DFT results

When Mg$_{2}$S$_{3}$SeZn$_{2}$ (Pm, no. 6) (under uniaxial strain of -1.6% in the [010] direction) is calculated with HSE06 hybrid DFT, the computed minimum vertical band gap is 3.330 eV.
We ran PBEsol0 on Cd$_{2}$HgS$_{4}$Zn (Amm2, no. 38) and found that its computed minimum vertical band gap is 2.280 eV.
When dolomite-type BaB2TiO6 (R-3) is calculated with HSE06 hybrid DFT, the computed minimum vertical band gap is 4.357 eV.
We ran HSE06 hybrid DFT on InO$_{2}$Sc (P6$_{3}$/mmc, no. 194) and found that its computed minimum vertical band gap is 0.948 eV and its orientationally averaged effective hole mass (harmonic average) is 0.249 m_e.
When Bi$_{2}$S$_{6}$SbSc (P1, no. 1) (under uniaxial strain of -2.4% in the [001] direction) is calculated with HSE06 hybrid DFT, the computed minimum vertical band gap is 2.459 eV.
When CsIO$_{4}$ (F$\bar{4}$3m, no. 216) is calculated with DFT (PBEsol), the computed minimum vertical band gap is 2.441 eV.
When ferroelectric LiNbO$_{3}$ is calculated with vdW-DF3-opt1, the computed minimum vertical band gap is 3.551 eV. In experiments on it, the smallest direct gap is 4.3 eV (single crystal, 298 K, direct transition).
We ran GW (G₀W₀@r²SCAN) on In2Ga4PAs5 (Pmm2) (-2.4% uniaxial strain along [001]) and found that its computed minimum vertical band gap is 1.121 eV.
When NbTe2Cl2 (C2/m) is calculated with HSE06+D3(BJ), the computed minimum vertical band gap is 0.671 eV.
When Mg2CdZnO4 (I-42m) (+0.8% biaxial strain in the (001) plane) is calculated with HSE06 hybrid DFT, the computed minimum vertical band gap is 2.989 eV.
We ran HISS on AsFS$_{3}$Se$_{2}$ (P1, no. 1) and found that its computed minimum vertical band gap is 2.208 eV.
When Sb4Se4BrCl3 (P3m1) (-3.6% uniaxial strain along [1-100], other dimensions held) is calculated with r²SCAN+D4, the computed minimum vertical band gap is 1.107 eV.